Computed values

When the Pd_Al defect in aluminium nitride (charge -2, spin 1/2, about Cs symmetry, nucleus: N with 4 Al at 1.89 to 1.91 Å, 3.15 Å from the atom with the most spin) is calculated with DD-PBE0 on HSE06 geometries, the ¹⁴N isotropic hyperfine coupling constant is 8.12 MHz, the ¹⁴N anisotropic hyperfine constant b (A∥ = a + 2b) is 1.19 MHz, the ¹⁴N quadrupole coupling constant e²qQ/h is -0.09 MHz and the atomic spin population (Voronoi partitioning) is 0.025 electrons.